Computed values

Task: estimate the r²SCAN result for Au3GeBi (Imma).
Answer: real dielectric function ε_1(633 nm) -8.6 and imaginary dielectric function ε_2(633 nm) 23

Q: What does r²SCAN give for Hf2PtCu (P21/m)?
A: The plasma energy is 3.05 eV, the rms band velocity at the Fermi level is 3.34 ×10⁵ m/s, the figure of merit ρ_0λ is 19.0 ×10⁻¹⁶ Ω m², the lowest free-carrier plasma energy is 2.58 eV, the max. plasma freq. is 3.49 eV and the resistivity scaling figure of merit ρλ for the best axis is 15.7 ×10⁻¹⁶ Ω m².

Q: What does r²SCAN give for Sr(AsF3)(AsF6)2 (P212121)?
A: The number of 4s electrons per arsenic atom in filled states is 0.9, the mean energy of the filled arsenic 4s states measured from the valence band edge is -7.09 eV, the number of 4p electrons per arsenic atom in filled states is 1.0, the mean energy of the filled arsenic 4p states measured from the valence band edge is -4.29 eV, the number of 2p electrons per fluorine atom in filled states is 5.6 and the mean energy of the filled fluorine 2p states measured from the valence band edge is -2.26 eV.

Task: estimate the r2SCAN+U result for LiBaCeCl6 (P-31c).
Answer: magnetic moment at the Ce site 0.99 μB

Q: What does r2SCAN shifted to the HSE06 gap give for BaY2F8 (BYF) (P4/mmm)?
A: The refractive index n (λ → ∞) is 1.47, the clamped-ion dielectric permittivity ε(∞) is 2.17, the index of refraction n for 589 nm light is 1.48, the long-wavelength birefringence is 0.007, the birefringence at 589 nm is 0.007 and the V-number is 94.
Experimentally, BaY2F8 (monoclinic, C2/m) has a refractive index of 1.51 (at 1000 nm, average over directions).

Task: estimate the r²SCAN result for Rb3SrMg2F9 (P-3m1).
Answer: hole eff. mass (ab plane) 5.9 m₀ and m_h* along c 8.6 m₀

Task: estimate the r2SCAN shifted to the HSE06 gap result for NaHoGeO4 (Pnma).
Answer: refractive index n (λ → ∞) 1.72, clamped-ion dielectric permittivity ε(∞) 2.96, index of refraction n for 589 nm light 1.74, long-wavelength birefringence 0.028, birefringence at 589 nm 0.028 and V-number 51

Q: What does r²SCAN give for ScNi2B2 (I4/mmm)?
A: The magnetic moment at the Ni site is 0.12 μB.

Task: estimate the r2SCAN+rVV10 result for Ba8Rh3Pt (R-3m).
Answer: Fermi-level density of states 0.70 per eV per atom

Task: estimate the r2SCAN+rVV10 shifted to the HSE06 gap result for PaHBr6 (P-1).
Answer: E_onset (direct absorption, α = 1/μm) 3.47 eV, calculated blueshift of the absorption onset from the bandgap 0.17 eV, E_onset (direct absorption, α = 10/μm) 3.62 eV, α_direct at λ = 589 nm 0.00 per μm and maximum theoretical PV efficiency for a 0.5-micrometer-thick absorber (direct absorption only) 1.5 %

Q: What does r²SCAN give for Pt2AuIn2 (P4/mbm)?
A: The CIE L* is 83, the a* coordinate in CIELAB color space is -3, the CIELAB b* is 6 and the chroma (C*_ab) is 7.

Q: What does r²SCAN give for Y3ZrZn4 (P4/mmm)?
A: The nearest-neighbour Zr–Zn distance is 2.90 Å and the nearest-neighbour Y–Zn distance is 3.07 Å.